Computed values

At the r2SCAN+rVV10 level, a shorted capacitor of tetragonal (P4mm) BaTiO3 (001) between SrO-ended SrRuO3(001) electrodes (25 cation planes thick, ending in TiO2, cubic perovskite SrRuO3 strained to fit the film, abrupt single-domain model, at the interface that the polarization points toward) (remark: not checked against measurements) shows an areal density of contacts between titanium in the film and strontium in the electrode of 25.4 per nm², a closest Ti(film)···Sr(electrode) contact of 3.40 Å, a mean contact distance between the film's titanium and the electrode's strontium atoms of 3.40 Å, an areal density of contacts between barium in the film and strontium in the electrode of 6.4 per nm², a closest Ba(film)···Sr(electrode) contact of 3.97 Å and a mean contact distance between the film's barium and the electrode's strontium atoms of 3.97 Å.
According to r2SCAN+rVV10, a shorted SrRuO3(001)/PbTiO3(001)/SrRuO3(001) MFM stack (tetragonal P4mm ferroelectric, SrO electrode termination) (17 cation planes thick, ending in TiO2, cubic perovskite SrRuO3 strained to fit the film, abrupt single-domain model, with Hf in place of all the outermost cations at its top interface, polarized away from the top interface, at the interface that the polarization points toward) (remark: not checked against measurements) has an areal density of contacts between titanium in the film and strontium in the electrode of 26.6 per nm², a closest Ti(film)···Sr(electrode) contact of 3.44 Å, a mean contact distance between the film's titanium and the electrode's strontium atoms of 3.44 Å, an areal density of contacts between lead in the film and strontium in the electrode of 6.6 per nm², a closest Pb(film)···Sr(electrode) contact of 4.00 Å and a mean contact distance between the film's lead and the electrode's strontium atoms of 4.00 Å.